According to r2SCAN, Ag5Sb (Cmmm) has a mean Bader basin volume V_Bader of Ag of 17.8 Å^3 and a mean Bader basin volume V_Bader of Sb of 22.9 Å^3.